Computed values

## Be4C3Si (P-4m2)
time-dependent r2SCAN results
position of the main maximum of −Im(1/ε) in TD-DFT: 22.6 eV

## F10Hf2O2Rb4 (C2/m)
r2SCAN+rVV10 results
calculated band gap E_g: 4.42 eV

## TlAl2As3 (Cc)
r2SCAN+rVV10 results
ΔE_f: -0.37 eV/atom

## Al2Mo3N6(0001) slab (P63/mcm)
r2SCAN+rVV10 results
surface energy per unit area: 2.81 J m⁻²